According to r²SCAN, CrIr2Zn (#123) has a density ρ of 15.33 g cm⁻³, an energy relative to competing phases of 20 meV atom⁻¹, a cohesive energy of 5.06 eV atom⁻¹ and a DOS at the Fermi level of 0.58 per eV per atom.
According to r²SCAN, α-ThSi2 has a density ρ of 7.77 g cm⁻³, an energy relative to competing phases of 14 meV atom⁻¹, a cohesive energy of 5.71 eV atom⁻¹ and a DOS at the Fermi level of 0.68 per eV per atom. In the lab, it shows a density of 7.96 g/cm³ (tetragonal, 289 K).
At the r²SCAN level, BaAg3Cd2 (#191) shows a density ρ of 7.87 g cm⁻³, an energy relative to competing phases of 5 meV atom⁻¹, a cohesive energy of 2.35 eV atom⁻¹ and a DOS at the Fermi level of 0.39 per eV per atom.
At the r²SCAN level, Ca2Mg2Zn15 (#166) shows a density ρ of 5.90 g cm⁻³, an energy relative to competing phases of 29 meV atom⁻¹, a cohesive energy of 1.76 eV atom⁻¹ and a DOS at the Fermi level of 0.33 per eV per atom.